Calculated properties

When ScYSe₃ [P2₁/m] (at the lattice parameters of ScBiSe₃) is calculated with DFT (PBEsol), the Voigt–Reuss–Hill shear modulus is 17.45 GPa, the Hill-averaged Young's modulus is 43.83 GPa, the Poisson's ratio (Voigt–Reuss–Hill average) is 0.256, the longitudinal acoustic velocity (polycrystalline average) is 3.423 km/s and the transverse wave speed cT in a polycrystalline solid is 1.960 km/s.

We ran DFT (PBEsol) on AuVS₂ [R3̄m] and found that its electronic density of states near the Fermi level (within about 0.2 eV) is 0.459 states/eV per atom and its ⟨vF⟩ is 3.691 10⁵ m/s.

When Cs₂TaOBr₅ [I4mm] (at p = 1.5 GPa) is calculated with hybrid DFT (HSE06), the calculated band gap is 3.0 eV.

When Pb₃Au₂Zn₂P₄ [P3̄m1] is calculated with PET-OMat-S (machine-learned potential), the lowest zone-center optical phonon frequency (negative if imaginary) is 19.98 cm-1.

We ran r2SCAN+rVV10 on CrTeBr [R3m] and found that its largest local magnetic moment (spin contribution) is 3.329 μ_B.

When FeMn₃Ni₃ [R3m] (uniaxial [0001] strain of -0.8%) is calculated with DFT (PBEsol), the electronic density of states near the Fermi level (within about 0.2 eV) is 1.498 states/eV per atom, the E(ε) − E(0) is 0.945 meV per atom and the applied uniaxial stress (σ > 0 for tension) is -3.836 GPa.

We ran PET-OMat-S (machine-learned potential) on Sn₂Ge₃Se₂Te₃ [Imm2] and found that its volume per atom is 29 Å³ per atom.

We ran hybrid DFT (HSE06) on AsInPbCl₆ [P312] and found that its crystal density is 3.416 g/cc, its mean nearest-neighbour (NN) spacing is 2.630 Å, its lattice parameter along the a axis is 7.071 Å, its unit cell dimension c is 6.844 Å and its ⟨dNN⟩ (As site, 6-fold coordination) is 2.504 Å.

When Ti7Te [Fm-3m] is calculated with DFT (PBEsol), the lowest zone-center optical phonon frequency (negative if imaginary) is 92.71 cm-1.

When Ca₂CdH₆ [I4/mmm] is calculated with SevenNet-l3i5 (machine-learned potential) (remark: doubtful: it relaxed to a cell whose proportions differ from the given one's by over 8%; without LO-TO splitting), the highest phonon wavenumber at q = 0 (without LO–TO splitting) is 1577 cm-1.

When AgCu [P4/mmm] is calculated with DFT (PBEsol) (remark: doubtful), the ⟨vF⟩ is 11.69 10⁵ m/s.

When Zr₂MoSb [P4/mmm] is calculated with SOGGA, the volume per atom is 20 Å³ per atom.